DFT results

| Formula | Space group | Functional | Remark | Result |
|---|---|---|---|---|
| AgAl3AsPS2 | Pmc21 | DFT (r2SCAN) | or more | hole mass in the heaviest direction 50 mₑ |
| LiMg2O2H2F3 | #156 | r2SCAN+rVV10 | or more | hole mass in the heaviest direction 50 mₑ |
| Ba7S3F8 | #166 | r2SCAN+rVV10 | or more | hole mass in the heaviest direction 50 mₑ |
| RbKNa2Bi2Si2O13C2 | #3 | r2SCAN+rVV10 | or more | hole mass in the heaviest direction 50 mₑ |
| ZnMg2O3 | #63 | DFT (r2SCAN) | or more | hole mass in the heaviest direction 50 mₑ |
| AuBi5Ag6Cs12Cl36 | #12 | DFT (r2SCAN) | - | hole mass in the heaviest direction 1.28 mₑ; holes' distance to the next band at their edge 0.57 eV; holes' least distance to the next band, among the states near their edge 0.39 eV; distance from the holes' edge to the other spin's 0.00 eV |